We ran r²SCAN + harmonic transition-state theory on Ar diffusing interstitially in RuAl (#221) (exposed to argon at 1 bar, assuming the solute remains dilute and no compound precipitates) (remark: not checked against measurements; the small cell strains the interstitial, raising its energy; the small cell strains the saddle, raising its energy; the barrier differs much at the rougher settings that chose the path; rough, as the barrier is comparable to kT) and found that its base-10 logarithm of the permeability in atoms per meter per second at 100 °C is -143.5, its base-10 logarithm of the permeability in atoms per meter per second at 400 °C is -72.7 and its base-10 logarithm of the permeability in atoms per meter per second at 800 °C is -39.8.
When C diffusing interstitially in Ru (#194) (CH4/H2 atmosphere with 1 bar of each gas, along the fastest direction [001], extrapolated from the dilute regime assuming no compound forms) is calculated with PBEsol + harmonic transition-state theory on rescaled r²SCAN geometries and vibrations (remark: the same calculation in r2SCAN missed its lab check on diffusivities), the base-10 logarithm of the permeability in atoms per meter per second at 100 °C is -27.6, the base-10 logarithm of the permeability in atoms per meter per second at 400 °C is -2.9 and the base-10 logarithm of the permeability in atoms per meter per second at 800 °C is 8.8.
When B diffusing interstitially in TiSi (#62) (B2H6/H2 atmosphere with 1 bar of each gas, along the fastest direction [010], extrapolated from the dilute regime assuming no compound forms) is calculated with PBEsol + harmonic transition-state theory on rescaled r²SCAN geometries and vibrations (remark: not checked against measurements; beyond the dilute limit, so only a formal value), the base-10 logarithm of the permeability in atoms per meter per second at 800 °C is 13.2.
When B diffusing interstitially in NiSi (#62) (B2H6/H2 atmosphere with 1 bar of each gas, along the fastest direction [100], extrapolated from the dilute regime assuming no compound forms) is calculated with PBEsol + harmonic transition-state theory on rescaled r²SCAN geometries and vibrations (remark: not checked against measurements; a lower path may have been missed), the base-10 logarithm of the permeability in atoms per meter per second at 100 °C is -10.6, the base-10 logarithm of the permeability in atoms per meter per second at 400 °C is 6.6 and the base-10 logarithm of the permeability in atoms per meter per second at 800 °C is 14.6.
When H diffusing interstitially in VSi2 (#180) (tunneling neglected, along the fastest direction [001], p(H2) = 1 bar, assuming a dilute solution and no compound formation) is calculated with r²SCAN + harmonic transition-state theory (remark: not checked against measurements), the base-10 logarithm of the permeability in atoms per meter per second at 100 °C is 0.3, the base-10 logarithm of the permeability in atoms per meter per second at 400 °C is 8.6 and the base-10 logarithm of the permeability in atoms per meter per second at 800 °C is 12.5.
We ran r²SCAN+rVV10 + harmonic transition-state theory on rescaled r²SCAN geometries and vibrations on N diffusing interstitially in RhSi (#62) (∥ [010] (fastest axis), P_N2 = 1 bar, hypothetical dilute solid solution with no compound formed) (remark: not checked against measurements) and found that its base-10 logarithm of the permeability in atoms per meter per second at 100 °C is -21.4, its base-10 logarithm of the permeability in atoms per meter per second at 400 °C is -4.1 and its base-10 logarithm of the permeability in atoms per meter per second at 800 °C is 4.1.
We ran r²SCAN+rVV10 + harmonic transition-state theory on rescaled r²SCAN geometries and vibrations on N diffusing interstitially in TiAl3 (#139) (direction of maximum diffusivity, lying in (001), in 1 bar NH3 + 1 bar H2, extrapolated from the dilute limit ignoring compound formation) (remark: not checked against measurements; beyond the dilute limit, so only a formal value) and found that its base-10 logarithm of the permeability in atoms per meter per second at 100 °C is 8.6, its base-10 logarithm of the permeability in atoms per meter per second at 400 °C is 15.3 and its base-10 logarithm of the permeability in atoms per meter per second at 800 °C is 18.7.
When H diffusing interstitially in NiAl (#221) (in H2 at 1 bar, quantum tunnelling not included, treated as a dilute solid solution with no compound phases) is calculated with r²SCAN + harmonic transition-state theory (remark: not checked against measurements), the base-10 logarithm of the permeability in atoms per meter per second at 100 °C is 1.6, the base-10 logarithm of the permeability in atoms per meter per second at 400 °C is 9.6 and the base-10 logarithm of the permeability in atoms per meter per second at 800 °C is 13.3.
We ran r²SCAN + harmonic transition-state theory on F diffusing interstitially in TaC (#225) (at rest F takes a site of C and pushes that atom out, under 1 bar of F2, as if the solution stayed dilute and no compound formed) (remark: not checked against measurements; one saddle of the network is mostly a move of host atoms, with an assumed prefactor) and found that its base-10 logarithm of the permeability in atoms per meter per second at 100 °C is -33.8, its base-10 logarithm of the permeability in atoms per meter per second at 400 °C is -10.8 and its base-10 logarithm of the permeability in atoms per meter per second at 800 °C is -0.1.
We ran RPBE + harmonic transition-state theory on rescaled r²SCAN geometries and vibrations on H diffusing interstitially in W (#229) (in H2 at 1 bar, quantum tunnelling not included, treated as a dilute solid solution with no compound phases) (remark: the same calculation in r2SCAN missed its lab check on activation energies) and found that its base-10 logarithm of the permeability in atoms per meter per second at 100 °C is 1.4, its base-10 logarithm of the permeability in atoms per meter per second at 400 °C is 9.3 and its base-10 logarithm of the permeability in atoms per meter per second at 800 °C is 13.0.
When C diffusing interstitially in Al3Sc (#221) (CH4/H2 atmosphere at 1 bar per gas, treated as a dilute solid solution with no compound precipitation) is calculated with RPBE + harmonic transition-state theory on rescaled r²SCAN geometries and vibrations (remark: not checked against measurements), the base-10 logarithm of the permeability in atoms per meter per second at 100 °C is -22.7, the base-10 logarithm of the permeability in atoms per meter per second at 400 °C is 0.1 and the base-10 logarithm of the permeability in atoms per meter per second at 800 °C is 10.8.
We ran r²SCAN+rVV10 + harmonic transition-state theory on rescaled r²SCAN geometries and vibrations on O diffusing interstitially in TiSi2 (#63) (H2O/H2 atmosphere with 1 bar of each gas, along the fastest direction [001], extrapolated from the dilute regime assuming no compound forms) (remark: not checked against measurements; reaching this path from the most stable site may cost more) and found that its base-10 logarithm of the permeability in atoms per meter per second at 100 °C is -10.3, its base-10 logarithm of the permeability in atoms per meter per second at 400 °C is 3.3 and its base-10 logarithm of the permeability in atoms per meter per second at 800 °C is 9.7.
We ran r²SCAN + harmonic transition-state theory on N diffusing interstitially in Cu (#225) (NH3/H2 atmosphere at 1 bar per gas, treated as a dilute solid solution with no compound precipitation) (remark: this method missed its lab check on diffusivities) and found that its base-10 logarithm of the permeability in atoms per meter per second at 100 °C is -25.8, its base-10 logarithm of the permeability in atoms per meter per second at 400 °C is -3.3 and its base-10 logarithm of the permeability in atoms per meter per second at 800 °C is 7.4.
We ran r²SCAN+rVV10 + harmonic transition-state theory on rescaled r²SCAN geometries and vibrations on Ar diffusing interstitially in TiN (#225) (at rest Ar takes a site of N and pushes that atom out, under 1 bar of Ar, as if the solution stayed dilute and no compound formed) (remark: not checked against measurements; the small cell strains the interstitial, raising its energy; the small cell strains the saddle, raising its energy) and found that its base-10 logarithm of the permeability in atoms per meter per second at 100 °C is -205.7, its base-10 logarithm of the permeability in atoms per meter per second at 400 °C is -107.3 and its base-10 logarithm of the permeability in atoms per meter per second at 800 °C is -61.6.